Nb on Hf's site near the interface of monoclinic HfO2(001) on amorphous SiO2, 1.0 Å from interface 2 on the m-HfO2 side, 7-fold O-coordinated site by HISS (remark: one site in one model; the same calculation in HSE06 missed its lab check) => transition level above valence band of monoclinic HfO2 (+1/0) 4.53 eV, transition level above valence band of monoclinic HfO2 (0/-1) 5.73 eV